First-principles data

compound & symmetry & system & functional & remark & surface energy σ [J/m2] \\
\hline
ScAlGe & P4/nmm & (100) surface, 11.6 Å film & BEEF-vdW & doubtful: it includes the strain energy of another functional's geometry & 1.17 \\
rhombohedral Al$_4$NiPt$_2$(10-10) slab & R-3m, no. 166 & slab thickness = 3.6 Å & DFT-r2SCAN & - & 1.83 \\
rhombohedral ZnO(11-20) slab & R3m, no. 160 & slab thickness = 6.4 Å & Tersoff (force field) & - & 0.64 \\
Pd5Au7 & C2/m & (100) surface, 19.3 Å film & DFT-PBEsol & - & 1.51 \\
trigonal Cu$_4$NiPtCo$_2$(11-20) slab & P3m1, no. 156 & slab thickness = 3.8 Å & r2SCAN+rVV10 & doubtful: it includes the strain energy of another functional's geometry & 2.27 \\
orthorhombic PdRu$_3$Zr$_2$Si$_3$(1 1 0) slab & Amm2, no. 38 & slab thickness = 5.3 Å & MACE-MPA-0 (machine-learned potential) & - & 2.09 \\
CoPt3 & Pm-3m & (111) surface, 6.6 Å film & DFT-r2SCAN & doubtful & 1.79 \\
monoclinic VSi$_2$O$_6$(0 0 1) slab & C2/c, no. 15 & slab thickness = 10.0 Å & DFT-r2SCAN & - & 1.65 \\
Sc6ZnAl5 & Cmmm & (010) surface, 21.2 Å film & MACE-MPA-0 (machine-learned potential) & - & 1.30 \\
tetragonal RhMo$_2$V$_3$(1 1 0) slab & P4/mmm, no. 123 & slab thickness = 4.3 Å & DFT-r2SCAN & - & 2.68 \\
orthorhombic PtMoTi$_3$(0 0 1) slab & Cmcm, no. 63 & slab thickness = 6.6 Å & r2SCAN+SOC & doubtful: it includes the strain energy of another functional's geometry & 2.31 \\
hexagonal PdBaP(11-20) slab & P-6m2, no. 187 & slab thickness = 10.4 Å & sX-LDA & doubtful: it includes the strain energy of another functional's geometry & 0.92 \\
orthorhombic ordered Mg$_{0.6}$Zn$_{0.4}$(1 0 0) slab & Immm, no. 71 & slab thickness = 6.6 Å & DFT-r2SCAN & - & 0.89 \\
trigonal Al$_2$GaBP$_4$(11-20) slab & P3m1, no. 156 & slab thickness = 3.7 Å & DFT-r2SCAN & - & 0.54 \\
tetragonal SnCdNaKS$_4$(1 0 0) slab & I-4, no. 82 & slab thickness = 10.5 Å & PET-OMat-S+D3(BJ) (machine-learned potential) & - & 0.45 \\
MgTl$_2$SiTe$_4$ (100) surface & I-42m & thickness t = 4.2 Å & DFT-PBEsol & - & 0.23 \\
monoclinic Ni$_5$O$_8$(1 0 0) slab & C2/m, no. 12 & slab thickness = 13.5 Å & vdW-DF2 & not the ground state; doubtful: it includes the strain energy of another functional's geometry & 0.84 \\
tetragonal ordered Hf$_{0.5}$Zr$_{0.5}$Ag(1 1 0) slab & P4mm, no. 99 & slab thickness = 4.8 Å & DFT-r2SCAN & - & 1.62 \\
orthorhombic GeS$_2$(1 0 0) slab & Fdd2, no. 43 & slab thickness = 9.2 Å & DFT-HSE06 & - & 0.41 \\
rhombohedral Zn$_3$Ni$_2$Pd$_2$(10-11) slab & R-3m, no. 166 & slab thickness = 7.0 Å & MACE-MPA-0 (machine-learned potential) & - & 1.49 \\
rhombohedral Po(10-10) slab & R-3m, no. 166 & slab thickness = 12.4 Å & SG4 & - & 0.33 \\
tetragonal Ag$_2$La$_4$O(0 0 1) slab & I4/mmm, no. 139 & slab thickness = 15.1 Å & DFT-PBEsol & - & 0.74 \\
rhombohedral Al$_2$Mo$_3$Ti$_3$(10-10) slab & R32, no. 155 & slab thickness = 4.1 Å & DFT-r2SCAN & - & 2.20 \\
monoclinic Sn$_2$Mg$_2$GeO$_8$(1 0 0) slab & C2/m, no. 12 & slab thickness = 5.0 Å & DFT-HSE06 & - & 0.58 \\